Simulation summary

B2GP-PLYP-D3(BJ)//ωB97X-D3(BJ) gives the gas-phase ion-pair formation e⁻ + TiF4(thf) → TiF3(thf)⁺ + F⁻ + e⁻ (thf: tetrahydrofuran) (remark: not checked against measurements) a thermodynamic threshold energy at 0 K of 8.64 eV. PBE0-D3(BJ)//ωB97X-D3(BJ) predicts that gaseous Ni(CO)2(PMe3) (name: dicarbonyl(trimethylphosphine)nickel) (remark: not checked against measurements; the double hybrid and the other functionals disagree) has an ionization energy without geometry relaxation of 7.15 eV, an adiabatic ionization potential of 6.56 eV, a vertical electron affinity of 0.28 eV, an adiabatic electron affinity (EA_a) of 0.47 eV and a vertical detachment energy (VDE) of the anion of 0.59 eV. r2SCAN+rVV10 predicts that one Ne atom in SiO2 glass (diffusion bottleneck of a single cell, in an Si9O9 ring, centered 2.62 Å from the closest atom of the guest-free glass, closest contact d(Ne–O) = 2.69 Å) (remark: a learned potential made the glass) has a hop length d over the migration barrier of 3.6 Å, a largest shift in position of a glass atom from before to after the hop of 0.0 Å, an E_m of that single hop from its higher-energy site (coarser settings) of 0.06 eV and a ΔE‡ for that one hop from the deeper to the shallower site (coarser settings) of 0.09 eV. HSE06 on r2SCAN geometries predicts that an In atom (neighbours O at 2.03, 2.12, 2.15, 2.16 and 2.47 Å; nearest metal Ga at 3.10 Å; 2.49 Å from the defect) at an O vacancy (charge +1; the missing O was bonded to 3 In and 1 Zn; nearest metals In at 1.4 Å, In at 2.5 Å, In at 2.6 Å, Zn at 2.6 Å and Zn at 3.6 Å) in amorphous 2:1:1 indium-gallium-zinc oxide (remark: not checked against measurements; a learned potential made the glass; it may ionize in a larger cell; this method's Ga and In couplings were 30 to 70% too small in two measured radicals; the isotropic part lacks core polarization; this form is never the stable one in HSE06) has an isotropic ¹¹⁵In HFCC of 488 MHz, a ¹¹⁵In A-tensor principal value (smallest by absolute value) of 478 MHz, a second-strongest principal hyperfine coupling to the indium-115 nucleus of 479 MHz and a strongest principal hyperfine coupling to the indium-115 nucleus of 507 MHz. HSE06 ΔSCF on r2SCAN+rVV10 geometries gives a Cl atom (in HCl, which has no bond to the surface; bonded to H; accepting an H bond from O, donating an H bond to O) of reacted PCl3 (split into Cl2P (on O) and HCl (with H from the slab, with no bond to the surface)) on hydroxyl-covered (0001) face of alpha-Al2O3 bearing 15.3 bridged OH groups per square nanometre (θ = 0.73 nm⁻²) (remark: not checked against measurements; other products may be lower) a Cl 2p3/2 XPS chemical shift referenced to the Cl atom bonded to P in the free PCl3 molecule of -3.47 eV. r2SCAN+rVV10 gives 3-atom Rh cluster on the Ir(111) surface (lowest total energy among the structures sampled, no cluster-surface reaction) (remark: this method missed its lab check) an energy gain per atom on clustering of isolated adatoms (positive if clustering is favorable) of 0.49 eV, an E_detach (one atom to an isolated adatom) of 0.92 eV, a per-atom energy with the bulk metal as zero of 0.81 eV and a binding energy per atom relative to free atoms (positive = bound) of 4.98 eV. optB88-vdW//rev-vdW-DF2 gives the reaction Ir(Cp)* → Ir(cyclo[CCHCHCHCH])* + H* on Al/Ir-terminated IrAl(110) (remark: the same calculation in rev-vdW-DF2 missed its lab check) a barrier height from the adsorbed reactant to the transition state of 1.28 eV. r2SCAN + Boltzmann transport with a constant mean free path predicts that hafnium digermanide (HfGe2) (Cmcm) (r2SCAN-relaxed structure, c < a < b) (remark: this method missed its lab check; so anisotropic that a polycrystal's value can lie far from the mean) has an apparent carrier concentration from the magnitude of the mean Hall coefficient at 295 K of 0.304 ×10²² cm⁻³ and a Hall mobility per nm of mean free path at 295 K of 9.27 cm²/(V s). DFT (r2SCAN) predicts that PtTe (R-3m) (after r2SCAN structural relaxation) (remark: without dispersion, so weakly bound layers or chains may lie too far apart) has a (ρ₀λ)_a, constant mean free path of 10.4 ×10⁻¹⁶ Ω m², a resistivity–mean free path product for transport along c, constant-λ approximation of 19.0 ×10⁻¹⁶ Ω m² and a ρλ product (constant mean free path, from the direction-averaged conductivity) of 12.3 ×10⁻¹⁶ Ω m². r2SCAN+rVV10 gives the etch step (*Si)2(*SiF)SiF + H2O(g) + H2O(g) → (*Si)2(*SiF)Si(OH) + HF(g) + H2O(g) (H2O replacing F, with a second H2O as the proton's relay) on Si(100)-(2×1), with one F on each dimer atom (1.18 nm² cell) (remark: this method missed its lab check on barriers; the saddle covers only part of the step) a ΔE‡ relative to the adsorbed reactants of 0.38 eV, a transition-state energy relative to the separated reactants of -0.82 eV, an energy barrier for the back reaction from the adsorbed product complex of 0.14 eV and an effective activation energy E_a,eff (largest rise from any state to any subsequent state, desorption included) of 1.48 eV. LAK on r2SCAN geometries predicts that an O atom (bonded to 1 In, 1 Ga and 1 Zn; 3.70 Å from the defect) at interstitial H (charge +1; as a hydroxyl; nearest metals Ga at 2.4 Å, Zn at 2.8 Å, In at 2.8 Å, In at 3.4 Å and In at 3.5 Å) in amorphous 2:3:1 indium-gallium-zinc oxide (remark: such values missed their lab check; a learned potential made the glass) has a C_Q(¹⁷O) of 6.37 MHz. DD-PBE0 on HSE06 geometries predicts that the Mg vacancy complexed with an interstitial H atom in magnesium oxide (MgO) (Fm-3m) (+1 charge state, spin-1, near-Cs symmetry) (remark: HSE06, which gave the structure, may spread the hole too far) has a N↑ − N↓ summed over all H atoms of 0.00 electrons, a N↑ − N↓ summed over all Mg atoms of -0.03 electrons and a N↑ − N↓ summed over all O atoms of 2.04 electrons. ωB97M-V//ωB97X-D3(BJ) predicts that the gas-phase dissociative ionization e⁻ + SiH3Me → SiH2Me + H⁺ + 2 e⁻ (remark: not checked against measurements) has a thermodynamic threshold energy at 0 K of 17.42 eV. r2SCAN with half a core hole gives an O atom (neighbours Ga at 1.83 Å (which has 4 O), Ga at 1.91 Å (5 O), Ga at 1.93 Å (6 O)) in Ga2O3 in the amorphous phase (melt-quench model no. 2, without defects, 1 eV smearing, energy calibration from the experimental ZnO peak position) (remark: such values missed their lab check; a learned potential made the glass) an E_onset (O K-edge, σ = 0.25 Mb) of 533.19 eV, a spectral centroid E_c of the oxygen K-edge absorption in the range 528 to 548 eV of 539.38 eV, a location of the 1st of 3 maxima in the O K-edge absorption cross-section of 535.4 eV, an absorption peak position E_peak at the O K edge (peak 2 of 3) of 538.6 eV and an E_peak (O K-edge absorption, peak 3 of 3) of 541.6 eV. DFT-PBEsol predicts that ZnO (wurtzite), Be content 33.3% of cation sites (fully relaxed Zn32Be16O48 supercell, one special quasi-random structure) (remark: the same calculation in r2SCAN+rVV10 missed its lab check) has an ε∞ (E ⊥ c) of 4.13 and a high-frequency dielectric constant parallel to the c axis of 4.23. PBE0-D3(BJ) gives gaseous InCl2(hmds) (hmds: bis(trimethylsilyl)amido) a permanent electric dipole moment of 3.34 D, an E_HOMO of -7.26 eV, a theoretical HOMO-LUMO separation of 5.34 eV, a zero-point vibrational correction of 604.6 kJ/mol, an absolute entropy at 298 K (standard state) of 635 J/(mol K) and a harmonic frequency of the strongest IR band of 991 1/cm. ωB97M-V//ωB97X-D3(BJ) gives the gas-phase dissociation In(SiH3)⁺ → In⁺ + SiH3 (remark: not checked against measurements) an energy change on dissociation at 0 K of 0.66 eV. r2SCAN+rVV10 gives the polar Pca2₁ phase of ZrO2 with 6.25 cat.% La and 6.25 cat.% Nb (fully relaxed Zr28La2Nb2O64 supercell, one special quasi-random structure) a cell volume normalised by the number of cation sites of 34.51 Å³ and an average anion off-centring along the polar direction, relative to the fluorite sites of 0.279 Å. HSE06 on r2SCAN geometries gives an O atom (bonded to 2 In and 1 Ga; 3.02 Å from the defect) at interstitial H (charge -1; as a hydroxyl; nearest metals Zn at 2.3 Å, In at 2.4 Å, In at 2.7 Å, In at 2.8 Å and In at 3.0 Å) in amorphous In-Ga-Zn oxide (In:Ga:Zn = 3:1:2) (remark: such values missed their lab check; a learned potential made the glass; metals trap two of the electrons, and in HSE06 such forms are almost never as stable as charge +1; includes a lasting rearrangement of the glass) a C_Q(¹⁷O) of 4.82 MHz. r2SCAN+rVV10 gives the reaction MoCl5 → MoCl4* + Cl* at a full inhibitor layer of methanethiol (bound by MeSH → CH3S* + ½ H2; 6.2 per nm²) on bare TiN(100) (1.78 nm² cell) (remark: not checked against measurements; other bonds change too) an energy change of reaction from isolated reactants to adsorbed products of -2.75 eV. DFT (r2SCAN) gives carbon substituting for silicon at the Σ3 (112)[1-10] symmetric tilt grain boundary in fluorite CoSi2 (solute concentration at the boundary of 1 atom/1.04 nm²) (remark: not checked against measurements; may not be fully relaxed; the fracture surfaces are metastable) an effect of solute on work of separation, per solute atom, Rice-Wang (positive = cohesion-enhancing, negative = embrittling), ground-state solute site on either fracture surface of -1.49 eV, a ΔW_sep (solute at its lowest-energy fracture-surface site) of -0.23 J/m^2 and an E(solute at its most stable site on either fracture surface) − E(solute substituted in bulk CoSi2) of -2.36 eV. HSE06 on r2SCAN geometries gives the twin lamella with a thickness of 3d (d = interplanar spacing) on (111) in boron phosphide (BP) (F-43m) (for the pair of interfaces, repeat distance 55 Å) (remark: not checked against measurements) a theoretical E_g without the fault of 1.959 eV. HSE06 on r2SCAN geometries gives interstitial Na in low-density vitreous SiO2 (charge state q = +1, electron chemical potential at midgap, average over the cells' most stable sites) (remark: not checked against measurements; the glass is a bond-switching model) an insertion energy relative to an isolated Na atom of -2.90 eV. rev-vdW-DF2 predicts that Ru(C2H4) adsorbed on Ru(10-11) has a minimum Ru(ads)-Ru(surf) bond distance of 2.45 Å, a longest Ru-C bond length in the adsorbate of 2.20 Å, a longest C-H bond length in the adsorbate of 1.10 Å and a C–C bond length in the adsorbate of 1.42 Å.